First-principles data

Calculations on Mo substituting for Nb in NbVO5 in C2/m (1 in 6) with rVV10 yield a substitution energy E_sub of 2.55 eV.